With HISS, we obtain for Mo3S2Se4 in Cm (remark: doubtful) an electron effective mass m* of 0.58 m₀.
With r2SCAN meta-GGA, we obtain for Cs2HfBr5I in I4mm (remark: doubtful) an electron effective mass m* of 1.51 m₀.